rhombohedral Ho3CoO6 [R-3]
functional: r2SCAN meta-GGA
pressure coefficient dν/dP of the highest optical mode at Γ: 4.99 cm⁻¹ per GPa
mode Grüneisen parameter of the highest-frequency zone-center phonon: 1.29
pressure derivative of the highest Raman-active phonon frequency: 4.99 cm⁻¹ per GPa
lowest Grüneisen coefficient of Brillouin-zone-centre vibrations with frequencies exceeding 50 cm⁻¹: -0.35
hydrostatic bulk modulus: 160 GPa
highest Γ-point phonon frequency without LO–TO splitting: 622 cm⁻¹

ScHf2N3 [P-3m1]
functional: r2SCAN meta-GGA
pressure coefficient dν/dP of the highest optical mode at Γ: 3.67 cm⁻¹ per GPa
mode Grüneisen parameter of the highest-frequency zone-center phonon: 1.74
pressure derivative of the highest Raman-active phonon frequency: 3.67 cm⁻¹ per GPa
lowest Grüneisen coefficient of Brillouin-zone-centre vibrations with frequencies exceeding 50 cm⁻¹: 1.53
hydrostatic bulk modulus: 255 GPa

trigonal BiGaTeO6 [P312]
functional: r2SCAN meta-GGA
pressure coefficient dν/dP of the highest optical mode at Γ: 4.57 cm⁻¹ per GPa
mode Grüneisen parameter of the highest-frequency zone-center phonon: 0.95
pressure derivative of the highest Raman-active phonon frequency: 4.57 cm⁻¹ per GPa
lowest Grüneisen coefficient of Brillouin-zone-centre vibrations with frequencies exceeding 50 cm⁻¹: 0.20
hydrostatic bulk modulus: 147 GPa
highest Γ-point phonon frequency without LO–TO splitting: 705 cm⁻¹

CuCr2O4 [I41/amd]
functional: r2SCAN+U
pressure coefficient dν/dP of the highest optical mode at Γ: 4.86 cm⁻¹ per GPa
mode Grüneisen parameter of the highest-frequency zone-center phonon: 1.37
pressure derivative of the highest Raman-active phonon frequency: 4.86 cm⁻¹ per GPa
lowest Grüneisen coefficient of Brillouin-zone-centre vibrations with frequencies exceeding 50 cm⁻¹: -0.73
hydrostatic bulk modulus: 181 GPa
highest Γ-point phonon frequency without LO–TO splitting: 646 cm⁻¹